Simulation summary

crystal & symmetry & method & result \\
\hline
Zn$_{3}$Pd$_{4}$Ti & Pmma & r2SCAN & nearest neighbours (Pd–Zn) 2.65 Å; nearest neighbours (Ti–Pd) 2.68 Å \\
Cu$_{2}$AgCsS$_{2}$ & C2/m & HSE06 & calculated band gap 2.65 eV \\
RhSrAsO$_{6}$ & P312 & r2SCAN & mean Bader basin volume (Sr) 17.6 Å³; mean Bader basin volume (Rh) 10.4 Å³; mean Bader basin volume (As) 6.0 Å³; mean Bader basin volume (O) 14.1 Å³ \\
Pd$_{6}$NbTe & P4/mmm & r2SCAN & energy of formation -0.33 eV/atom \\
Ac$_{3}$Na$_{4}$SbS$_{8}$ & R$\bar{3}$m & r²SCAN+SOC & valence spin splitting 0.00 meV; valence spin splitting coefficient α 0.00 eV Å; conduction spin splitting 0.00 meV; conduction spin splitting coefficient α 0.00 eV Å \\
Ni$_{2}$ZrMgSb$_{2}$ & I$\bar{4}$2d & r2SCAN & mean electron mass 0.75 m_e \\
Al$_{9}$Ir$_{3}$La$_{2}$ & Cmcm & r2SCAN & states at Fermi level with spin-orbit coupling 0.36 per eV per atom; cohesive energy with spin-orbit coupling 5.11 eV/atom \\
LaNi4Al & P-6m2 & r2SCAN & states at the Fermi level 0.59 per eV per atom \\